DFT-r2SCAN predicts that tin on the aluminum site (SnAl) in AlRhHf (Pnma) (substituted fraction x = 1/8) has a length of lattice vector a of 6.368 angstrom, a cell length b of 4.296 angstrom, a unit cell dimension c of 7.507 angstrom, a mean dopant-site bond length (CN = 4) of 2.653 angstrom and a volume change per atom of 1.639 %.